Compound; Case; Method; Remark; Result
amorphous phase of In-Ga-Zn-O with 2:1:1 cation stoichiometry; "Ga atom (bonded to 4 O; 3.37 Å from the defect) at an O vacancy (charge 0; the missing O was bonded to 2 Ga and 1 Zn; nearest metals Zn at 1.5 Å, Ga at 1.6 Å, Ga at 2.3 Å, Ga at 2.5 Å and Ga at 3.4 Å)"; r²SCAN; "such values missed their lab check; a learned potential made the glass"; "C_Q (e²qQ/h) of ⁷¹Ga 11.1 MHz; electric field gradient asymmetry parameter 0.25"
amorphous InGaZnO4 of low density (5.24 g/cm³); "Ga atom (bonded to 4 O; 2.79 Å from the defect) at interstitial H (charge +1; as a hydroxyl; nearest metals Ga at 2.3 Å, Zn at 2.5 Å, In at 2.6 Å, Ga at 2.8 Å and Zn at 3.4 Å)"; HSE06 on r2SCAN geometries; "such values missed their lab check; a learned potential made the glass; includes a lasting rearrangement of the glass"; C_Q (e²qQ/h) of ⁷¹Ga -14.4 MHz
a-In-Ga-O (cation ratio In:Ga = 1:1); "Ga atom (bonded to 4 O; 3.60 Å from the defect) at an O vacancy holding two H (charge +2; as one H on metal and a hydroxyl; the missing O was bonded to 2 In and 1 Ga; nearest metals Ga at 1.9 Å, In at 2.3 Å, In at 2.3 Å, Ga at 3.6 Å and In at 3.7 Å)"; LAK on r2SCAN geometries; "such values missed their lab check; a learned potential made the glass"; C_Q (e²qQ/h) of ⁷¹Ga 7.1 MHz
a-In-Ga-O (cation ratio In:Ga = 3:1); "Ga atom (bonded to 4 O; 3.02 Å from the defect) at interstitial H (charge -1; as H on metal; nearest metals In at 1.9 Å, In at 2.0 Å, Ga at 3.0 Å, In at 3.1 Å and In at 3.4 Å)"; LAK on r2SCAN geometries; "such values missed their lab check; a learned potential made the glass; usually not the lowest form at this charge; includes a lasting rearrangement of the glass"; C_Q (e²qQ/h) of ⁷¹Ga -14.7 MHz
amorphous phase of In-Ga-Zn-O with 3:2:1 cation stoichiometry; "Ga atom (bonded to 4 O; 3.75 Å from the defect) at an O vacancy holding two H (charge +2; as one H on metal and a hydroxyl; the missing O was bonded to 2 In and 1 Zn; nearest metals In at 1.9 Å, Zn at 2.3 Å, In at 2.6 Å, Ga at 2.9 Å and Ga at 3.3 Å)"; LAK on r2SCAN geometries; "such values missed their lab check; a learned potential made the glass"; C_Q (e²qQ/h) of ⁷¹Ga 29.3 MHz
amorphous Ga2O3 (a-Ga2O3); "Ga atom (bonded to 4 O; 3.67 Å from the defect) at interstitial H (charge +1; as a hydroxyl; nearest metals Ga at 2.4 Å, Ga at 2.4 Å, Ga at 2.7 Å, Ga at 2.7 Å and Ga at 2.7 Å)"; LAK on r2SCAN geometries; "such values missed their lab check; a learned potential made the glass"; C_Q (e²qQ/h) of ⁷¹Ga -18.5 MHz
amorphous In-Ga-Zn oxide (In:Ga:Zn = 1:1:2); "Ga atom (bonded to 4 O; 2.67 Å from the defect) at interstitial H (charge +1; as a hydroxyl; nearest metals Zn at 2.3 Å, Ga at 2.4 Å, Ga at 2.7 Å, Zn at 2.9 Å and Zn at 3.1 Å)"; LAK on r2SCAN geometries; "such values missed their lab check; a learned potential made the glass; includes a lasting rearrangement of the glass"; C_Q (e²qQ/h) of ⁷¹Ga 16.5 MHz
a-In-Ga-O (cation ratio In:Ga = 1:5); "Ga atom (bonded to 4 O; to 5 O without the defect; 3.66 Å from the defect) at an O vacancy (charge 0; the missing O was bonded to 1 In and 3 Ga; nearest metals Ga at 1.3 Å, In at 2.2 Å, Ga at 2.4 Å, Ga at 3.0 Å and In at 3.5 Å)"; HSE06 on r2SCAN geometries; "such values missed their lab check; a learned potential made the glass"; C_Q (e²qQ/h) of ⁷¹Ga -27.0 MHz
amorphous In-Ga oxide (In:Ga = 2:1); Ga atom (bonded to 4 O at 1.81 to 1.92 Å), defect-free, quenched sample 1; r2SCAN with semicore states; "such values missed their lab check; a learned potential made the glass"; C_Q (e²qQ/h) of ⁷¹Ga -26.3 MHz
amorphous In-Ga-Zn oxide (In:Ga:Zn = 1:1:4); "Ga atom (bonded to 4 O; 2.73 Å from the defect) at interstitial H (charge +1; as a hydroxyl; nearest metals Zn at 2.3 Å, Ga at 2.4 Å, Ga at 2.7 Å, Zn at 2.8 Å and Zn at 3.2 Å)"; LAK on r2SCAN geometries; "such values missed their lab check; a learned potential made the glass; includes a lasting rearrangement of the glass"; C_Q (e²qQ/h) of ⁷¹Ga 32.7 MHz
a-Ga-Zn-O (cation ratio Ga:Zn = 1:1); Ga atom (bonded to 5 O at 1.86 to 2.11 Å), sample 1, generated by quenching, no defect introduced; HSE06 on r2SCAN geometries; "such values missed their lab check; a learned potential made the glass"; C_Q (e²qQ/h) of ⁷¹Ga -11.7 MHz
amorphous phase of In-Ga-Zn-O with 3:1:2 cation stoichiometry; "Ga atom (bonded to 4 O; 2.54 Å from the defect) at interstitial H (charge +1; as a hydroxyl; nearest metals Zn at 2.2 Å, Ga at 2.5 Å, In at 2.6 Å, In at 2.9 Å and In at 2.9 Å)"; HSE06 on r2SCAN geometries; "such values missed their lab check; a learned potential made the glass"; C_Q (e²qQ/h) of ⁷¹Ga 16.8 MHz
amorphous phase of In-Ga-Zn-O with 1:4:1 cation stoichiometry; "Ga atom (with a share of the trapped electrons; neighbours O at 1.86, 1.89 and 1.97 Å; nearest metal In at 2.77 Å; 1.41 Å from the defect) at an O vacancy holding one H (charge -1; as H on metal; the missing O was bonded to 1 In and 2 Ga; nearest metals Ga at 1.4 Å, In at 1.9 Å, Ga at 2.1 Å, In at 3.4 Å and Ga at 3.5 Å)"; r²SCAN; "such values missed their lab check; a learned potential made the glass; metals trap two of the electrons, and in HSE06 such forms are almost never as stable as charge +1"; "C_Q (e²qQ/h) of ⁷¹Ga -17.8 MHz; electric field gradient asymmetry parameter 0.75"
amorphous phase of In-Ga-Zn-O with 3:1:1 cation stoichiometry; "Ga atom (bonded to 4 O; 2.40 Å from the defect) at interstitial H (charge +1; as a hydroxyl; nearest metals Ga at 2.4 Å, Zn at 2.7 Å, Zn at 2.8 Å, Zn at 2.9 Å and Ga at 3.0 Å)"; HSE06 on r2SCAN geometries; "such values missed their lab check; a learned potential made the glass"; C_Q (e²qQ/h) of ⁷¹Ga 19.8 MHz
amorphous In-Ga-Zn oxide (In:Ga:Zn = 1:2:1); Ga atom (bonded to 4 O at 1.81 to 1.89 Å) (the 2nd highest in coupling of 3 such), defect-free, quenched sample 4; LAK on r2SCAN geometries; "such values missed their lab check; a learned potential made the glass"; C_Q (e²qQ/h) of ⁷¹Ga -12.4 MHz
amorphous phase of In-Ga-Zn-O with 1:3:6 cation stoichiometry; "Ga atom (bonded to 4 O; 2.83 Å from the defect) at an O vacancy (charge +2; the missing O was bonded to 1 Ga and 3 Zn; nearest metals Zn at 2.0 Å, Zn at 2.5 Å, Zn at 2.7 Å, Ga at 2.8 Å and Ga at 3.1 Å)"; r²SCAN; "such values missed their lab check; a learned potential made the glass; includes a lasting rearrangement of the glass"; "C_Q (e²qQ/h) of ⁷¹Ga 22.0 MHz; electric field gradient asymmetry parameter 0.81"
amorphous phase of In-Ga-Zn-O with 2:1:3 cation stoichiometry; "Ga atom (bonded to 4 O; 2.54 Å from the defect) at interstitial H (charge -1; as a hydroxyl; nearest metals Zn at 2.4 Å, Ga at 2.5 Å, In at 2.7 Å, In at 2.7 Å and In at 2.7 Å)"; r²SCAN; "such values missed their lab check; a learned potential made the glass; metals trap two of the electrons, and in HSE06 such forms are almost never as stable as charge +1; includes a lasting rearrangement of the glass"; "C_Q (e²qQ/h) of ⁷¹Ga 14.8 MHz; electric field gradient asymmetry parameter 0.24"
a-Ga-Zn-O (cation ratio Ga:Zn = 5:1); "Ga atom (bonded to 4 O; to 5 O without the defect; 2.30 Å from the defect) at an O vacancy (charge 0; the missing O was bonded to 3 Ga; nearest metals Ga at 1.6 Å, Ga at 1.6 Å, Ga at 2.3 Å, Ga at 3.3 Å and Ga at 3.7 Å)"; r²SCAN; "such values missed their lab check; a learned potential made the glass"; "C_Q (e²qQ/h) of ⁷¹Ga 25.0 MHz; electric field gradient asymmetry parameter 0.77"
a-Ga-Zn-O (cation ratio Ga:Zn = 1:2); "Ga atom (bonded to 4 O; 3.73 Å from the defect) at an O vacancy holding one H (charge +1; as H on metal; the missing O was bonded to 2 Ga and 1 Zn; nearest metals Ga at 1.8 Å, Zn at 1.9 Å, Zn at 2.5 Å, Ga at 3.2 Å and Zn at 3.6 Å)"; HSE06 on r2SCAN geometries; "such values missed their lab check; a learned potential made the glass; includes a lasting rearrangement of the glass"; C_Q (e²qQ/h) of ⁷¹Ga 12.1 MHz
a-Ga-Zn-O (cation ratio Ga:Zn = 2:1); Ga atom (bonded to 5 O at 1.87 to 2.02 Å), sample 2, generated by quenching, no defect introduced; r2SCAN with semicore states; "such values missed their lab check; a learned potential made the glass"; C_Q (e²qQ/h) of ⁷¹Ga -10.8 MHz
amorphous In-Ga-Zn oxide (In:Ga:Zn = 1:3:2); "Ga atom (bonded to 4 O; 3.49 Å from the defect) at an O vacancy (charge 0; the missing O was bonded to 3 Ga; nearest metals Ga at 1.4 Å, Ga at 1.6 Å, Ga at 3.3 Å, Zn at 3.3 Å and Zn at 3.3 Å)"; HSE06 on r2SCAN geometries; "such values missed their lab check; a learned potential made the glass"; C_Q (e²qQ/h) of ⁷¹Ga -13.0 MHz
amorphous In-Ga-Zn oxide (In:Ga:Zn = 2:2:1); Ga atom (bonded to 4 O at 1.81 to 1.87 Å) (the higher in coupling of 2 such), defect-free, quenched sample 3; HSE06 on r2SCAN geometries; "such values missed their lab check; a learned potential made the glass"; C_Q (e²qQ/h) of ⁷¹Ga -14.3 MHz